[PBEsol] lithium hexafluoroplumbate (P321): formation enthalpy = -2.39 eV/atom
[PET-OMAD-S (machine-learned potential)] PtHfS4 (P1) (remark: doubtful: it includes the strain energy of another functional's geometry): formation enthalpy = -0.93 eV/atom